A (10$\bar{1}$0) slab of Zn$_3$S$_2$Se in P31m (film thickness 17.3 Å) was studied in MS-B86bl (remark: doubtful: it includes the strain energy of another functional's geometry), where its γ$_{surf}$ equals 0.24 J/m^2. A (1 0 0) slab of Pt$_2$CoW in I4/mmm (film thickness 3.8 Å) was studied in MACE-MPA-0 (machine-learned potential), where its γ$_{surf}$ equals 2.26 J/m^2. A (1 1 0) slab of Sn$_2$GaAu$_2$ in Cmc2$_1$ (film thickness 8.1 Å) was studied in MACE-MPA-0 (machine-learned potential), where its γ$_{surf}$ equals 0.44 J/m^2. Within PBEsol+D3, a (1 1 0) slab of AgNaC$_2$ in P4/mmm (film thickness 15.8 Å) (remark: doubtful: it includes the strain energy of another functional's geometry) is found to have a γ$_{surf}$ of 0.41 J/m^2. A (11$\bar{2}$0) slab of SnIn in P$\bar{6}$m2 (film thickness 14.6 Å) was studied in r2SCAN (remark: doubtful: it includes the strain energy of another functional's geometry), where its γ$_{surf}$ equals 0.37 J/m^2. A (0 0 1) slab of V$_3$Ti in Cmcm (film thickness 10.5 Å) was studied in PBEsol, where its γ$_{surf}$ equals 2.36 J/m^2. Within HSE06, a (1 0 0) slab of TaHfVC$_3$ in I4mm (film thickness 9.4 Å) (remark: doubtful: it includes the strain energy of another functional's geometry) is found to have a γ$_{surf}$ of 3.15 J/m^2. A (0 0 1) slab of Ag$_2$Pd in Pnma (film thickness 18.1 Å) was studied in r2SCAN, where its γ$_{surf}$ equals 1.15 J/m^2. Within HSE06, a (0 0 1) slab of InAuTe$_2$ in I$\bar{4}$2m (film thickness 13.8 Å) is found to have a γ$_{surf}$ of 0.04 J/m^2. Within SG4, a (11$\bar{2}$0) slab of elemental ruthenium in R$\bar{3}$m (film thickness 5.4 Å) (remark: doubtful: it includes the strain energy of another functional's geometry) is found to have a γ$_{surf}$ of 3.70 J/m^2. A (11$\bar{2}$0) slab of magnesium monoxide in P6$_3$mc (film thickness 6.5 Å) was studied in SCAN (remark: doubtful: it includes the strain energy of another functional's geometry), where its γ$_{surf}$ equals 1.55 J/m^2. Experiment gives MgO (Fm-3m) a surface energy of 1.2 J/m² (single crystal, solid-vapour). A (11$\bar{2}$0) slab of ScSH in P$\bar{6}$m2 (film thickness 3.5 Å) was studied in r2SCAN+D3(BJ)-ATM, where its γ$_{surf}$ equals 0.99 J/m^2. Within HISS, a (1 0 0) slab of Hf$_2$N$_2$Se in Immm (film thickness 12.4 Å) (remark: doubtful: it includes the strain energy of another functional's geometry) is found to have a γ$_{surf}$ of 1.86 J/m^2. Within PBEsol+D3(BJ), a (10$\bar{1}$0) slab of β-tricalcium dinitride (film thickness 7.1 Å) (remark: doubtful: it includes the strain energy of another functional's geometry) is found to have a γ$_{surf}$ of 1.17 J/m^2. Within MACE-MPA-0 (machine-learned potential), a (1 0 0) slab of Ga$_2$Co$_2$Y in I4/mmm (film thickness 4.0 Å) is found to have a γ$_{surf}$ of 1.32 J/m^2. Within PBEsol, a (11$\bar{2}$0) slab of AgScGe in P$\bar{6}$m2 (film thickness 8.6 Å) is found to have a γ$_{surf}$ of 1.40 J/m^2. Within PET-OMAD-S (machine-learned potential), a (1 0 1) slab of Cu$_2$RhHf$_3$ in P4/mmm (film thickness 9.2 Å) is found to have a γ$_{surf}$ of 1.90 J/m^2. A (11$\bar{2}$0) slab of ordered Ga$_{0.75}$Al$_{0.25}$P$_{0.25}$As$_{0.75}$ in P3m1 (film thickness 4.0 Å) was studied in PET-OMAD-S (machine-learned potential), where its γ$_{surf}$ equals 0.60 J/m^2. A (11$\bar{2}$0) slab of ordered Cd$_{0.4}$Zn$_{0.6}$Se in R3m (film thickness 8.2 Å) was studied in PET-MAD-S 1.6 (machine-learned potential), where its γ$_{surf}$ equals 0.36 J/m^2. The (110) surface of Zr5RhZn4 in P4/mmm (9.4 Å film) was studied in HISS (remark: doubtful: it includes the strain energy of another functional's geometry), where its γ$_{surf}$ equals 1.86 J/m^2. A (1 0 0) slab of ordered Sb$_2$Se$_{0.5}$Te$_{2.5}$ in Imm2 (film thickness 8.7 Å) was studied in r2SCAN (remark: doubtful: it includes the strain energy of another functional's geometry), where its γ$_{surf}$ equals 0.07 J/m^2. The (10-10) surface of Sc6WSb2 in P-62m (6.5 Å film) was studied in mBEEF (remark: doubtful: it includes the strain energy of another functional's geometry), where its γ$_{surf}$ equals 0.98 J/m^2. A (11$\bar{2}$0) slab of Rb$_3$HCl$_2$ in P$\bar{3}$m1 (film thickness 9.0 Å) was studied in mBEEF (remark: doubtful: it includes the strain energy of another functional's geometry), where its γ$_{surf}$ equals 0.27 J/m^2. A (10$\bar{1}$0) slab of LaLi$_3$As$_2$ in P$\bar{3}$m1 (film thickness 14.9 Å) was studied in r2SCAN, where its γ$_{surf}$ equals 1.15 J/m^2. Within r2SCAN, a (11$\bar{2}$0) slab of Cu$_2$BaSi in P6$_3$/mmc (film thickness 10.3 Å) is found to have a γ$_{surf}$ of 0.84 J/m^2. A (1 0 0) slab of ZrCo$_2$Ge$_2$ in I4/mmm (film thickness 7.5 Å) was studied in LDA (remark: doubtful: it includes the strain energy of another functional's geometry), where its γ$_{surf}$ equals 2.45 J/m^2. Within HSE06, the (11-20) surface of KTlCl2 in R3m (8.7 Å film) is found to have a γ$_{surf}$ of 0.16 J/m^2. The (110) surface of Sr2V2O7 in C2/m (17.6 Å film) was studied in CHGNet 0.3.0 (machine-learned potential), where its γ$_{surf}$ equals 0.42 J/m^2. Within HISS, a (1 0 0) slab of Pt$_5$Ti in Cmmm (film thickness 3.9 Å) (remark: doubtful: it includes the strain energy of another functional's geometry) is found to have a γ$_{surf}$ of 2.31 J/m^2. Within optB88-vdW, a (1 0 0) slab of IrNb$_2$Si$_2$ in P4/mbm (film thickness 9.2 Å) (remark: doubtful: it includes the strain energy of another functional's geometry) is found to have a γ$_{surf}$ of 2.37 J/m^2. A (11$\bar{2}$0) slab of ordered In$_{0.2}$Ga$_{0.8}$As$_{0.6}$Sb$_{0.4}$ in R3m (film thickness 8.4 Å) was studied in r2SCAN, where its γ$_{surf}$ equals 0.55 J/m^2. Within PBEsol, a (11$\bar{2}$0) slab of RhNaS$_2$ in P$\bar{3}$m1 (film thickness 5.4 Å) is found to have a γ$_{surf}$ of 1.09 J/m^2.